Calculated properties

Task: estimate the LAK on r2SCAN geometries result for an O atom (bonded to 1 In and 2 Ga at 1.86 to 2.23 Å) in amorphous InGaZnO4 of low density (4.75 g/cm³) (defect-free, quenched sample 3) (remark: such values missed their lab check; a learned potential made the glass).
Answer: NQCC C_Q for ¹⁷O 5.31 MHz

Q: What does CCSD(T)//ωB97X-D3(BJ) give for SOBr₂⁻ formation by electron attachment to gas-phase SO₂Br₂ with loss of a neutral oxygen atom (remark: not checked against measurements)?
A: The minimum energy thermochemically required for the reaction at 0 K is 1.29 eV.

Task: estimate the scalar-relativistic r2SCAN result for a single gas-phase pair of neutral He and Pd atoms (lowest-energy electronic state found).
Answer: highest occupied molecular orbital energy at a separation of 1.3 Å -4.94 eV, highest occupied molecular orbital energy at a separation of 1.4 Å -4.77 eV, highest occupied molecular orbital energy at a separation of 1.5 Å -4.62 eV, highest occupied molecular orbital energy at a separation of 1.6 Å -4.48 eV, highest occupied molecular orbital energy at a separation of 1.8 Å -4.27 eV and highest occupied molecular orbital energy at a separation of 2 Å -4.13 eV

Task: estimate the rev-vdW-DF2 result for MoF₆ adsorbed on a bare CoSi₂(111) slab with a Si-Co-Si surface trilayer (molecularly adsorbed at 0.91 per nm²) (remark: not checked against measurements; partly dissociated, with a bond stretched by over 18%; distant slab atoms move, so it may depend on the cell's size; at best metastable, as a reacted form is lower in r2SCAN+rVV10).
Answer: adsorption energy (negative if bound) -1.88 eV

Q: What does DFT (r2SCAN) give for a Zn atom (bonded to 4 O and 1 H; to 4 O without the defect; 1.85 Å from the defect) at an O vacancy holding two H (charge +2; as one H on metal and a hydroxyl; the missing O was bonded to 1 In, 1 Ga and 1 Zn; nearest metals Ga at 1.8 Å, Zn at 2.1 Å, In at 2.1 Å, Ga at 3.0 Å and Zn at 3.6 Å) in non-crystalline In–Ga–Zn oxide with [In]:[Ga]:[Zn] = 2:1:1 (remark: such values missed their lab check; a learned potential made the glass; includes a lasting rearrangement of the glass)?
A: The QCC C_Q for Zn-67 is 36.8 MHz and the asymmetry parameter of the nuclear quadrupole interaction is 0.38.

Task: estimate the RPBE//rev-vdW-DF2 result for cyclo[CH(SiH)CHCHCHCH]* → cyclo[CH(Si)CHCHCHCH]* + H* on Si-terminated PtSi(011) (b < a < c).
Answer: forward barrier Ea,fwd, referenced to the adsorbed reactant 0.47 eV

Q: What does r2SCAN on HSE06 geometries give for Mnᵢ in diamond cubic Si (+2 charge state, S = 5/2, nearly tetrahedral (Td) symmetry)?
A: The integrated spin density summed over all Mn sites is 3.87 electrons and the integrated spin density summed over all Si sites is 1.13 electrons.

Task: estimate the PBE0-D3(BJ)//ωB97X-D3(BJ) result for the complex of MoO₂(SiCl₃)F with HF resulting from gas-phase silyl group transfer between MoO₂F₂ and SiHCl₃ (multiplicity = 1) (remark: not checked against measurements).
Answer: enthalpy at 298 K with respect to the infinitely separated reactants 76.3 kJ mol⁻¹